Formula & Symmetry & Case & Functional & Remark & Result \\
\hline
wurtzite GaN & No. 186 & gallium-site indium next to gallium-site lithium, charge 0, spin 1, about C1 symmetry, nucleus: N with 3 Ga at 1.94 to 1.95 Å and 1 Li at 2.24 Å, 3.55 Å from the atom with the most spin & HSE06 hybrid DFT & - & Np↑ − Np↓ in the atom's PAW sphere 0.496 electrons \\
TiSi₂(131) surface step Ti(CH₃)Cl₃(ad) → Ti(CH₃)Cl₂(ad) + Cl(ad) (Strukturbericht C54, Si/Ti-terminated, cell edges a < b < c) & - & - & RPBE//rev-vdW-DF2 & this method puts whole depositions too far uphill & ΔE of reaction with adsorbates at infinite separation -1.19 eV \\